Computed values

compound & system & functional & remark & result \\
\hline
non-crystalline SiO$_2$ with 4.1 surface OH groups per square nanometer & MoCl5 adsorbed on a full inhibitor layer of 1,3-dimethylimidazol-2-ylidene (bound by IMe + H* → C5H9N2*; 0.7 per nm²), 1.45 nm² supercell & transition-state theory on r²SCAN+rVV10 & not checked against measurements; one patch of a glass that a learned potential made; the slab has a lower form; with estimated vibrations & activation energy for molecular desorption from the Arrhenius equation at 400 °C 2.20 eV; log10 of the prefactor of molecular desorption in s⁻¹ at 400 °C 17.7; log10 k$_{des}$ (k$_{des}$ in s⁻¹) for desorption of the intact molecule at 250 °C -3.5; log10 k$_{des}$ (k$_{des}$ in s⁻¹) for desorption of the intact molecule at 400 °C 1.2; log10 k$_{des}$ (k$_{des}$ in s⁻¹) for desorption of the intact molecule at 550 °C 4.2 \\
pristine Ru(0001) & HfCl4 adsorbed on a full inhibitor layer of 2,2,6,6-tetramethyl-3,5-heptanedione (enol) (bound by Hthd → C11H19O2* + ½ H2; 1.9 per nm²), less one molecule per cell,, 1.57 nm² supercell & transition-state theory on rev-vdW-DF2//r²SCAN+rVV10 & not checked against measurements; with estimated vibrations & activation energy for molecular desorption from the Arrhenius equation at 250 °C 2.40 eV; log10 k$_{des}$ (k$_{des}$ in s⁻¹) for desorption of the intact molecule at 150 °C -11.1; log10 k$_{des}$ (k$_{des}$ in s⁻¹) for desorption of the intact molecule at 250 °C -5.6; log10 k$_{des}$ (k$_{des}$ in s⁻¹) for desorption of the intact molecule at 350 °C -1.9 \\
non-crystalline Si$_3$N$_4$ with 4.3 surface NH$_2$ and 4.3 surface NH per square nanometer & bis(ethylcyclopentadienyl)ruthenium adsorbed on a full inhibitor layer of benzoic acid (bound by PhCOOH + NH2* → C7H5O2* + NH3; 4.3 per nm²), less one molecule per cell,, 1.16 nm² supercell & transition-state theory on ωB97M-V//r²SCAN+rVV10 & not checked against measurements; one patch of a glass that a learned potential made; the slab has a lower form; with estimated vibrations & activation energy for molecular desorption from the Arrhenius equation at 250 °C 0.89 eV; log10 k$_{des}$ (k$_{des}$ in s⁻¹) for desorption of the intact molecule at 150 °C 7.6; log10 k$_{des}$ (k$_{des}$ in s⁻¹) for desorption of the intact molecule at 250 °C 9.7; log10 k$_{des}$ (k$_{des}$ in s⁻¹) for desorption of the intact molecule at 350 °C 11.0 \\
pristine W(110) & AlCl3 adsorbed on a full inhibitor layer of aniline (bound by aniline → C6H6N* + ½ H2; 2.0 per nm²), 1.48 nm² supercell & transition-state theory on rev-vdW-DF2//r²SCAN+rVV10 & not checked against measurements; with estimated vibrations & activation energy for molecular desorption from the Arrhenius equation at 250 °C 2.41 eV; log10 k$_{des}$ (k$_{des}$ in s⁻¹) for desorption of the intact molecule at 150 °C -12.0; log10 k$_{des}$ (k$_{des}$ in s⁻¹) for desorption of the intact molecule at 250 °C -6.5; log10 k$_{des}$ (k$_{des}$ in s⁻¹) for desorption of the intact molecule at 350 °C -2.8 \\